Computed values

Crystal	Symmetry	Theory	Volume [Å³/atom]
CrCu₂Tl₃F₉	No. 12	r²SCAN+U	14.6